CdSnZnO3(010) slab [P21/m], 6.6 Å thick layer by GGA-PBEsol → surface energy 0.62 J/m²
Y3Rh2Sn(110) slab [P4/mmm], 9.5 Å thick layer by HSE → calculated band gap 0.00 eV
CaYNi2As2 [P63/mmc], Zn at the Ni position (Zn_Ni), site fraction 1/12 by HSE → substitution energy 0.33 eV
Th2N2S [P-3m1], (11-20) surface, 4.0 Å film by HSE → electron affinity 2.04 eV
YGaN2 [P3m1] by GGA-PBEsol → formation energy -0.93 eV per atom
Cd2SnSiP4 [I-4] by MS1 → mean electron effective mass 0.14 electron masses
Ta2Mo2Se5Te3 [P3m1], neutral Ta on the Mo site (Ta_Mo) (next to 6 Se), 36-atom supercell, referenced to the pure elements by MACE-MPA-0 (machine-learned potential) (remark: doubtful: it includes the strain energy of another functional's geometry) → formation energy -0.49 eV
Au3Sb2 [Ibam], As substituting for Sb, 1 in 12 by GGA-PBEsol → density of states within about 0.4 eV of the Fermi level 0.416 states/eV per atom
Ba2YS3 [C2/m], (010) surface, 18.9 Å film by r2SCAN+rVV10+SOC → density of states within about 0.2 eV of the Fermi level 0.324 states/eV per atom
Y3PSb2(001) slab [I4/mmm], 8.9 Å thick layer by GGA-PBEsol → calculated band gap 0.00 eV
In2Ga2Se3Te, neutral vacancy on the Se sublattice (V_Se) (site 2 of 3) in a sheet, 32-atom supercell, referenced to the pure elements by GGA-PBEsol → formation energy 1.99 eV
WRhPtNi(100) slab [I-4m2], 5.7 Å thick layer by HSE → calculated band gap 0.00 eV
Ti5TaAl6 [Cmmm], neutral vacancy on the Ti sublattice (V_Ti) (next to 8 Al, 1 Ta and 3 Ti), periodic cell with 36 atoms by optB88-vdW → density of states within about 0.4 eV of the Fermi level 0.815 states/eV per atom
Lu3ScIn2F14 [Imm2] by HSE → calculated band gap 5.06 eV
MoPtNi2 [Pnma], neutral Mo on the Ni site (Mo_Ni) (site 2 of 2), periodic cell with 32 atoms by HSEsol → density of states within about 0.4 eV of the Fermi level 0.492 states/eV per atom
CaZnO2 [Pnma] by GGA-PBEsol → lowest optical phonon at the zone centre (negative if imaginary) 55.41 cm⁻¹
La4Pd2Sn5(110) slab [C2/m], 4.3 Å thick layer by vdW-DF-C09 → work function 3.31 eV
LiTaCoAl(110) slab [F-43m], 8.3 Å thick layer by TASK → work function 3.11 eV
YGaGe [P3m1], neutral Y vacancy, 24-atom cell by LDA → density of states within about 0.4 eV of the Fermi level 0.295 states/eV per atom
Zr4N5, (100)-oriented film, thickness ≈ 11 Å, O substituted for the outermost N by GGA-PBEsol → work function 1.66 eV
Y3Cu9Al2 [C2/m], neutral vacancy on the Y sublattice (V_Y) (18-fold site), 28-atom supercell, referenced to the pure elements by GGA-PBEsol → formation energy 3.68 eV
La3Ir2PtSn3 [P31m], Ga at the Sn position (Ga_Sn), site fraction 1/9 by r²SCAN → density of states within about 0.4 eV of the Fermi level 0.497 states/eV per atom
Y4AsSe3 [Pm-3m], Te at the Se position (Te_Se), site fraction 1/12 by r2SCAN+SOC (remark: doubtful: it includes the strain energy of another functional's geometry) → substitution energy 1.27 eV
MgV2Ga4 [I4/mmm], neutral vacancy on the Ga sublattice (v_Ga), 28-atom supercell, referenced to the pure elements by HSE (remark: doubtful: it includes the strain energy of another functional's geometry) → formation energy 1.11 eV